Crystal, Symmetry, Case, Functional, Remark, Result
InAl3Sr2S8, "Pm, No. 6", -, WC, -, direction-averaged hole mass mh (harmonic mean) 0.916 m_e
Zn3Ba3AsPTeO14, "P3, No. 143", -, DFT-PBE, -, direction-averaged hole mass mh (harmonic mean) 3.735 m_e; mixing enthalpy with respect to P321 Ba3Zn3P2TeO14 and P321 Ba3Zn3As2TeO14 0.939 meV per atom
Ga4CdMgO8, "R3m, No. 160", -, WC, doubtful, direction-averaged hole mass mh (harmonic mean) 2.755 m_e
HgCdMgTe3, "C222, No. 21", -, DFT-PBEsol, -, direction-averaged hole mass mh (harmonic mean) 0.160 m_e; mixing enthalpy with respect to I-4m2 MgHg2Te3 and I-4m2 MgCd2Te3 1.643 meV per atom
SnHf3Si2Ge2O16, "Pmm2, No. 25", -, vdW-DF-cx, -, direction-averaged hole mass mh (harmonic mean) 1.569 m_e
KRbSn2O3, R-3m, -, DFT (LDA), -, direction-averaged hole mass mh (harmonic mean) 0.153 m_e
ordered PbS0.8Se0.2, "R-3m, No. 166", -, DFT-PBE, doubtful: the gap is so narrow that the bands may be inverted, direction-averaged hole mass mh (harmonic mean) 0.108 m_e
SnK8Si3O12, "Pm, No. 6", -, DFT (LDA), doubtful, direction-averaged hole mass mh (harmonic mean) 1.803 m_e
3R-WS2, -, "2D sheet, 1 layer thick", rev-vdW-DF2, -, direction-averaged hole mass mh (harmonic mean) 0.425 m_e
ordered Sn0.5Si2.5N4, "Pm, No. 6", -, DFT-r2SCAN, -, direction-averaged hole mass mh (harmonic mean) 1.219 m_e
MoSnHfS6, -, 2D sheet, DFT-PBEsol, doubtful: the gap is so narrow that the bands may be inverted, direction-averaged hole mass mh (harmonic mean) 0.312 m_e
Cd4MgSSe4, "Imm2, No. 44", -, PBE+D4, -, direction-averaged hole mass mh (harmonic mean) 0.256 m_e
Na3AsS2Se2, P21, -, DFT-PBEsol, -, direction-averaged hole mass mh (harmonic mean) 0.820 m_e
Ti2N2O, "Cmc2_1, No. 36", -, DFT-PBE, doubtful, direction-averaged hole mass mh (harmonic mean) 1.834 m_e
LiO4Cl, Cmcm, -, DFT-PBE, doubtful, direction-averaged hole mass mh (harmonic mean) 4.109 m_e
Re2RbCsN4F4, "C2, No. 5", -, DFT-PBEsol, doubtful, direction-averaged hole mass mh (harmonic mean) 0.578 m_e
HgCsSbSe2S, "Cmc2_1, No. 36", -, DFT (LDA), -, direction-averaged hole mass mh (harmonic mean) 0.468 m_e
ordered Hf0.5Zr0.5Se2, "C2/m, No. 12", "2D sheet, 1 layer thick", optB88-vdW, -, direction-averaged hole mass mh (harmonic mean) 0.185 m_e
SnZrSr2O6, "I4/m, No. 87", -, DFT-PBE, doubtful, direction-averaged hole mass mh (harmonic mean) 2.356 m_e
TiZrCa2O6, "I4/m, No. 87", -, DFT-PBE, doubtful, direction-averaged hole mass mh (harmonic mean) 0.752 m_e
Mo2CaBaO8, "I-4, No. 82", -, DFT-PBEsol, doubtful, direction-averaged hole mass mh (harmonic mean) 2.485 m_e
SnHfGeSiO8, "P-1, No. 2", -, DFT-PBEsol, -, direction-averaged hole mass mh (harmonic mean) 1.550 m_e; mixing enthalpy with respect to C2/m Sn2GeSiO8 and C2/m Hf2GeSiO8 10.74 meV per atom
Sc4ZrTi2O12, R-3, -, DFT (LDA), -, direction-averaged hole mass mh (harmonic mean) 1.202 m_e
SiGeCOS, "Cc, No. 9", -, LAK, doubtful, direction-averaged hole mass mh (harmonic mean) 2.540 m_e